First-principles data

Calculations on non-crystalline Te66Ge23Se11 with DFT-r2SCAN (remark: a learned potential made the glass) yield a zero-frequency dielectric constant of 26.152.
Calculations on non-crystalline SiO2-Sc2O3-La2O3 (molar ratio 66.7:18:15.3) with a learned potential yield a ρ_mass of 3.737 g/cc, a number density (ρ_N) of 71.864 atoms/nm³ and an average coordination number of the cations of 5.234.
Calculations on amorphous Hf59Si26Sc15 oxynitride with 43% N with DFT-r2SCAN (remark: a learned potential made the glass) yield a zero-frequency dielectric constant of 18.016.
Calculations on non-crystalline SiO1.61N0.26 with r2SCAN+rVV10 (remark: a learned potential made the glass; the cells have voids) yield a dens. of 2.37 g/cc.
Calculations on non-crystalline SnO2-In2O3-Ga2O3 (20.4 mol% In2O3 and 7 mol% Ga2O3, balance SnO2) with r2SCAN with HSE06's shift (remark: a learned potential made the glass) yield a refractive index n at λ = 633 nm of 2.085.
Calculations on non-crystalline Se73Sn15Ge12 with r2SCAN+rVV10 (remark: a learned potential made the glass; this method failed its lab check; its conductivities tend to be low) yield an Allen-Feldman thermal conductivity at 100 K of 0.127 W/(m·K), an Allen-Feldman thermal conductivity at 150 K of 0.134 W/(m·K), an Allen-Feldman thermal conductivity at 200 K of 0.137 W/(m·K), an Allen-Feldman thermal conductivity at 250 K of 0.138 W/(m·K), an Allen-Feldman thermal conductivity at 400 K of 0.140 W/(m·K) and an Allen-Feldman thermal conductivity at 500 K of 0.140 W/(m·K).
Calculations on non-crystalline Ta2O5-TiO2 (molar ratio 34.2:65.8) with r2SCAN+rVV10 (remark: a learned potential made the glass) yield a Cahill–Pohl κ_min at 300 K of 0.91 W/(m·K), a Cahill–Pohl κ_min in the high-temperature limit of 1.0 W/(m·K), a longitudinal sound speed c_L of 4.72 km s⁻¹ and a transverse sound velocity of 2.56 km s⁻¹.
With r2SCAN+rVV10, we obtain for non-crystalline ZnO-Al2O3 (molar ratio 88.9:11.1) (remark: a learned potential made the glass) an optical dielectric constant of 3.79 and a zero-frequency dielectric constant of 11.2.
Calculations on non-crystalline SiO2-Al2O3-HfO2 (molar ratio 57:26.6:16.5) with r2SCAN+rVV10 (remark: a learned potential made the glass; this method failed its lab check; its conductivities tend to be low) yield an Allen-Feldman thermal conductivity at 600 K of 1.04 W/(m·K).
With r2SCAN+rVV10, we obtain for non-crystalline C77N6Si17 (density 2.705 g/cm³) (remark: a learned potential made the glass; the alloy has partly unmixed) a Cahill–Pohl κ_min at 300 K of 1.8 W/(m·K), a Cahill–Pohl κ_min in the high-temperature limit of 3.2 W/(m·K), a longitudinal sound speed c_L of 11.7 km s⁻¹ and a transverse sound velocity of 6.86 km s⁻¹.
Calculations on non-crystalline Al2O3-HfO2-TiO2 (molar ratio 31.6:43.4:25) with r2SCAN+rVV10 (remark: a learned potential made the glass; this method failed its lab check; its conductivities tend to be low) yield an Allen-Feldman thermal conductivity at 600 K of 1.19 W/(m·K).
With r2SCAN+rVV10, we obtain for non-crystalline Se41As29Ge19Si11 (remark: a learned potential made the glass) a dens. of 4.24 g/cc.
With r2SCAN+rVV10, we obtain for non-crystalline Se82Ge18 (remark: a learned potential made the glass) a dens. of 4.20 g/cc.
With r2SCAN+rVV10, we obtain for non-crystalline Ga2O3-SnO2-ZnO-Al2O3 (molar ratio 28.5:55.6:11.9:4) (remark: a learned potential made the glass) a dens. of 5.78 g/cc.
Calculations on non-crystalline (SiO2)0.65(B2O3)0.05(K2O)0.176(CaO)0.075(MgO)0.049 with r2SCAN+rVV10 (remark: a learned potential made the glass) yield an optical dielectric constant of 2.26 and a zero-frequency dielectric constant of 6.55.
With r2SCAN+rVV10, we obtain for amorphous Si88Al12 oxide (remark: a learned potential made the glass; the cells have voids) a dens. of 2.31 g/cc.